Computed values

the third transition state in the aqueous cleavage of the Si-O bond of Si(OSiH3)(OH)2-OH (a cluster model of SiO2) by HF, 3 further explicit waters, etchant at 1 mol/L, associative path; at this point: Si-O breaks | ωB97M-V/SMD//B3LYP-D4 | Si–O(leaving group) Wiberg bond index: 0.20 | IAO net charge q(Si) of the central atom: 1.96 e | IAO-derived partial atomic charge on the O being displaced: -0.75 e
polar orthorhombic (Pca21) ZrO2 with Y on 3.12% of the cation sites and Nb on 3.12% of the cation sites, stress-free, one quasi-random Zr30YNbO64 cell, lowest unconstrained path found for polarization reversal in 32 formula units | r2SCAN+rVV10 | volume per cation at the transition state: 34.01 Å^3 | theoretical E_gap (at the transition state): 3.82 eV
gas-phase dissociation HfCpH⁻ → HfCp + H⁻ | ωB97M-V//ωB97X-D3(BJ) (remark: not checked against measurements) | 0 K dissociation energy: 2.64 eV
Si-doped tetragonal HfO₂ (P42/nmc) with 9.38% of the cation sites substituted, stress-free, one quasi-random Hf29Si3O64 cell | HSE06 (remark: the same calculation in r2SCAN+rVV10 missed its lab check; the tetragonal cell is distorted, and is tetragonal only on average) | average low-frequency dielectric constant at constant strain: 29.3 | minimum principal static dielectric constant (clamped, constant strain): 17.9 | intermediate principal value of the clamped static dielectric tensor: 33.1 | largest principal static dielectric constant at fixed strain: 36.9
tungsten silicide WSi₂ (I4/mmm, No. 139), suspended (110)-oriented film, 0.45 nm in thickness,, 2 atomic layers | RPBE on rescaled r2SCAN geometries (remark: not checked against measurements) | excess energy with respect to bulk at 0 K: 0.783 eV atom⁻¹ | energy relative to bulk, normalised to the nominal surface area (T = 0 K): 2.08 J/m2
bare amorphous InGaZnO4, etch step *Zn + *OH + HF(g) → *Zn-F + H2O(g) (HF turning OH into H2O, with its F going to Zn; once the site has reacted with 1 HF), 1.16 nm² cell | rev-vdW-DF2//r2SCAN+rVV10 (remark: not checked against measurements; a barrierless path may exist; one patch of a glass that a learned potential made; other bonds change too; the saddle may be that of another motion) | E_a,rev (from the adsorbed products): 1.07 eV | overall barrier height with desorption, max(E_j − E_i) for state j after state i: 1.45 eV
Si(110)-Cl surface, reaction SiH2(g) + Cl* → SiH2Cl* (insertion in a surface bond) at a surface Si atom, 1.25 nm² cell | r2SCAN+rVV10 (remark: a structure isn't fully relaxed; includes the strain of a crowded layer) | zero-point vibrational energy (ZPVE) correction to the TS energy, relative to the separated reactants: 0.10 eV | ΔZPE_ads before reaction: 0.08 eV | ZPE contribution to the overall reaction energy, from the separated reactants to the product: 0.18 eV
hydroxylated m-ZrO₂(-111), bridging OH coverage 4.5 nm⁻², reaction O-H* + HfCl4 → O-HfCl3* + HCl at a full inhibitor layer of bis(dimethylamino)dimethylsilane (bound by SiMe2(NMe2)2 + H* → SiC4H12N* + C2H7N; 2.3 per nm²), 1.33 nm² cell | ωB97M-V//r2SCAN+rVV10 (remark: not checked against measurements; other bonds change too; the reference layer relaxed to a lower form) | reaction energy between isolated reactants and isolated products: 1.84 eV
BC on the Si-terminated (10-12) surface of TaSi₂ | rev-vdW-DF2 | shortest B–Ta bond length between adsorbate and surface: 2.29 Å | shortest C–Si bond length between adsorbate and surface: 1.88 Å | shortest C–Ta bond length between adsorbate and surface: 2.30 Å | intra-adsorbate B–C bond length: 1.51 Å
gas-phase dissociation GeMe2(CF3)⁺ → GeMe(CF3)⁺ + CH3 | ωB97M-V//ωB97X-D3(BJ) (remark: not checked against measurements) | 0 K dissociation energy: 3.66 eV
wurtzite AlN with Mg on 8.33% of the cation sites and Zr on 8.33% of the cation sites, stress-free, one quasi-random Al40Mg4Zr4N48 cell | PBEsol (remark: not checked against measurements) | a-axis length: 3.183 Å | c-axis lattice parameter: 5.007 Å
B- and P-doped silica glass with B:P:Si = 3:2:14 (simulated as Si₂₈B₆P₄O₇₅), one CO molecule, at one cell's bottleneck, centred 1.85 Å from the nearest atom of the undisturbed glass, closest contact C to O 2.43 Å | transition-state theory on r2SCAN+rVV10 (remark: not checked against measurements; the glass is a bond-switching model; what the saddle joins is unconfirmed; the top is approximate, as no saddle converged; uncertain by an order of magnitude or more; a real film may be far more permeable) | log10 of that cell's dilute-gas permeability in mol/(m s Pa) at 25 °C: -38.1 | log10 of that cell's dilute-gas permeability in mol/(m s Pa) at 200 °C: -29.9 | log10 of that cell's dilute-gas permeability in mol/(m s Pa) at 400 °C: -25.7 | log10 of that cell's dilute-gas permeability in mol/(m s Pa) at 900 °C: -21.3
amorphous Si₃N₄ surface with 4.3 NH₂ nm⁻² and 4.3 NH nm⁻², reaction N-H* + Ru(EtCp)(dmpd) → N-Ru(dmpd)* + EtCpH (Ru(EtCp)(dmpd) = (2,4-dimethylpentadienyl)(ethylcyclopentadienyl)ruthenium) at a full inhibitor layer of acetylacetone (enol) (bound by Hacac + NH2* → C5H7O2* + NH3; 3.4 per nm²), 1.16 nm² cell | rev-vdW-DF2//r2SCAN+rVV10 (remark: not checked against measurements; from a constrained structure, not a true saddle; its edge-sharing tetrahedra may be unusually reactive; one patch of a glass that a learned potential made; the slab has a lower form) | ΔE_TS (vs. separated reactants): 8.77 eV | activation barrier from the adsorbed state: 9.43 eV | ΔE‡ shift of the TS level by the inhibitor (inhibited − uninhibited, best site on each): 7.60 eV
bare monoclinic-phase HfO₂ (-111) substrate, surface O atom (bonded to 2 Hf, and to C of the adsorbate; level with the adsorbate-free surface's top heavy atom) beside intact adsorbed hexafluoroacetylacetone (enol), coverage 0.76 per nm² | r2SCAN on r2SCAN+rVV10 geometries (remark: at best metastable, as a reacted form is lower) | O Bader charge (ground state): -1.26 e | final-state partial charge on O from Bader analysis, including the charge of the core hole: -0.74 e
Cu (Fm-3m, No. 225), vacancy-assisted Si migration, on Cu's site, paired with a vacancy of Cu | PBEsol on r2SCAN geometries (remark: the same calculation in r2SCAN missed its lab check on differences between solutes) | diffusion activation energy at the equilibrium vacancy concentration: 1.81 eV | activation energy for diffusion with a frozen-in vacancy concentration: 0.56 eV
isolated neutral Pd–Hg diatomic system, lowest electronic state found, spin-unrestricted | scalar-relativistic r2SCAN | S² expectation value at an internuclear distance of 1.5 Å: 0.00 | S² expectation value at an internuclear distance of 1.6 Å: 0.00 | S² expectation value at an internuclear distance of 1.8 Å: 0.00 | S² expectation value at an internuclear distance of 2 Å: 0.00 | S² expectation value at an internuclear distance of 2.2 Å: 0.00 | S² expectation value at an internuclear distance of 2.4 Å: 0.00
dangling bond of Si3≡Si• type near the Si(001)/HfSiO₄ interface, 0.5 Å into the Si from interface 2, the lower (001) face of Si against HfSiO4, total charge +1, reaction: Si-H + H in a bond of the channel → bare Si + H2 | r2SCAN (remark: one path at one site in one model; the H2 is bound to the site; only H's modes are counted; the same calculation in HSE06 missed its lab check) | change in forward barrier height due to zero-point energy, for hydrogen: -0.071 eV | zero-point energy contribution to the forward reaction barrier for deuterium: -0.050 eV | ΔE_ZPE,rev (H): -0.039 eV | ΔZPE of the reverse barrier with deuterium: -0.028 eV | reaction-energy shift from zero-point motion for ¹H: -0.032 eV | difference in zero-point energy between products and reactants, with deuterium: -0.022 eV
surface reaction C₂H₅(ads) + O(ads) → C₂H₄(ads) + OH(ads) on Mo(321) | r2SCAN+rVV10//rev-vdW-DF2 (remark: the same calculation in rev-vdW-DF2 missed its lab check) | activation energy relative to the separately adsorbed reactants: 1.50 eV
Ca₂ZrO₄ in the Ruddlesden-Popper structure, (001) film at +2% biaxial strain, space group Pbca, the ideal Ruddlesden-Popper cell's axes a ≤ b | PBEsol on r2SCAN+rVV10 geometries (remark: not checked against measurements) | average calcium Born charge along a: 2.31 e | mean Born charge of calcium in the b direction: 2.31 e | mean Ca Born charge Z* parallel to the c axis: 2.51 e | average zirconium Born charge along a: 5.66 e | mean Born charge of zirconium in the b direction: 5.66 e | mean Zr Born charge Z* parallel to the c axis: 4.86 e
gaseous InF2, name: indium difluoride | ωB97X-D3(BJ) | Hirshfeld charge on In: 0.71 e | partial charge per F atom (Hirshfeld): -0.35 e | unpaired spin population on indium from Hirshfeld analysis: 0.76 | Hirshfeld spin density on each fluorine atom: 0.12
reaction IrCp(CO)2(g) + 1/2 H2(g) → Ir(s) + CpH(g) + 2 CO(g) | RPBE//rev-vdW-DF2 (remark: this method missed its lab check, putting depositions too far uphill) | electronic energy change of the reaction, ΔE: 1.24 eV | ΔG at 200 °C with each gas at 1 bar: 0.11 eV | ΔG at 300 °C with each gas at 1 bar: -0.11 eV | ΔG at 400 °C with each gas at 1 bar: -0.33 eV
SrCu (P63/mmc), r2SCAN structure | r2SCAN (remark: without dispersion, so weakly bound layers or chains may lie too far apart) | v_F (Fermi-surface average): 6.32 ×10⁵ m/s
quartz (SiO₂) (P3₂21, No. 154), N–P complex (NO–PSi), charge 0, C1 symmetry, atom: the defect's P, with 1 N and 3 O as neighbours | r2SCAN | single-atom spring constant k_max along the stiffest direction with all other atoms clamped: 79.6 eV/Å² | self-force constant along the middle principal axis with the rest of the lattice frozen: 52.8 eV/Å² | on-site force constant along the softest direction (all other atoms fixed): 48.4 eV/Å²
intermetallic Al₃Nb (I4/mmm, No. 139), W substitutional on Al (WAl), the 4d Al site, D022 structure | r2SCAN (remark: not checked against measurements) | relative formation energy of W (most stable site = 0) under extreme Al-rich conditions, at which a native defect forms at no energy cost: 4.55 eV | relative formation energy of W (most stable site = 0) under extreme Nb-rich conditions, at which a native defect forms at no energy cost: 0.19 eV | relative formation energy of W (most stable site = 0) at chemical potentials midway between the two limits: 2.36 eV